First-principles data

Formula, Space group, System, Method, Remark, Result
Ga₄Rh(001) slab, P-42₁c, film thickness 6.5 Å, SCAN, -, theoretical band gap E_g 0.0 eV
K2IrBr6, Fm-3m, "neutral Ir vacancy, 36-atom cell", MS-B86bl, -, density of electronic states g(E) within roughly 0.4 eV on either side of the Fermi level 1.067 states/eV per atom
Fe5Pt2Ni, Pbam, "neutral Ni vacancy, 32-atom cell", BEEF-vdW, -, density of electronic states g(E) within roughly 0.4 eV on either side of the Fermi level 0.905 states/eV per atom; spin polarisation of the electronic states near the Fermi level -53.25 %; total spin moment per cell 60.33 μB; maximum spin magnetic moment on a single atom 2.825 μB
AgPd₂Ti₂, P4/mbm, -, EAM (force field), -, C44 49.04 GPa; Poisson's ratio (Voigt–Reuss–Hill average) 0.398; longitudinal acoustic velocity (polycrystalline average) 4.415 km s⁻¹; transverse acoustic velocity v_T in polycrystalline form 1.818 km s⁻¹; elastic-constant Debye temperature T_D 235.0 K
Hf2TaS3Se3, R3, "sheet, 2 layers", rVV10, doubtful, workfunction 5.1 eV
SnAl₃IrY₃Ge, P3, "neutral Cᵢ center, 27 atoms per supercell", HISS+SOC, -, density of electronic states g(E) within roughly 0.4 eV on either side of the Fermi level 0.234 states/eV per atom
Al₆Te₅Se₃, Pm, -, PET-OMat-S (machine-learned potential), doubtful: it includes the strain energy of another functional's geometry, enthalpy of formation -0.5 eV per atom
rutile RuO₂, -, "Mo_Ru center, 1/8 substitution", WC, -, density of electronic states g(E) within roughly 0.4 eV on either side of the Fermi level 0.689 states/eV per atom
Al₁₁Cu₅, P4mm, -, LDA, -, density of electronic states g(E) within roughly 0.4 eV on either side of the Fermi level 0.331 states/eV per atom
Hf4S4TeSe3, -, sheet, PET-MAD-S 1.6 (machine-learned potential), -, enthalpy of formation -1.6 eV per atom
Cd₆SSeTe₄, P3m1, "neutral V_Te center (site 1 of 4), 36-site supercell, all Δμ = 0 relative to the elemental phases", HSE06, doubtful: it includes the strain energy of another functional's geometry, ΔE_f 2.8 eV
Ir₂Mg₂Si, P4/mbm, "neutral V_Mg center, 40-site supercell, all Δμ = 0 relative to the elemental phases", HSE06, doubtful: it includes the strain energy of another functional's geometry, ΔE_f 1.8 eV